clean monoclinic HfO2(-111) surface, surface Hf atom (bonded to 6 O, and to N of the adsorbate; 0.8 Å below the adsorbate-free surface's top heavy atom) beside intact adsorbed SiH3(NiPr2), adsorbed at a surface density of 0.76 × 10¹⁴ per cm² by HSE06 ΔSCF on r2SCAN+rVV10 geometries (remark: its lab check passed, but had no case like this; its calibration, in a metal, may not carry over; at best metastable, as a reacted form is lower; less sure for a transition metal in a compound) => BE(Hf 4f7/2) relative to E_vac of the surface prior to adsorption (single-line experimental calibration) 21.52 eV